DFT results

* F⁻-containing aqueous H$_{2}$O$_{2}$ oxidation of SiF$_{3}$-CH$_{2}$SiH$_{3}$ at its Si-C bond (cluster model of SiC or SiCO), 1 mol dm⁻³ preassociated etchant, 3 further water molecules treated explicitly, oxidation in more than one elementary step: ωB97M-V/SMD//B3LYP-D4 (remark: this method missed its lab check; probably too high, as this functional overestimates saddles with a long O-O bond) electronic energy of the third transition state relative to the separated reactants (C-O forms, Si-C breaks and O-O breaks) 31.2 kJ/mol
* cleavage of the Si–Ge bond by HF in water for the SiH(GeH$_{3}$)F-GeH$_{3}$ cluster model of SiGe, explicit solvation by 3 further H2O, 1 mol dm⁻³ etchant, by an associative mechanism: ωB97M-V/SMD//B3LYP-D4 (remark: this method missed its lab check) electronic energy of the third transition state (hydrogen transfer) with respect to the separated reactants 15.6 kJ mol⁻¹